- Ti3MoCuNi [I4/mmm]: WC (remark: doubtful: it includes the strain energy of another functional's geometry) alloy formation enthalpy from the P4/mmm parent compounds Ti3MoCu2 and Ti3MoNi2 2.794 meV/atom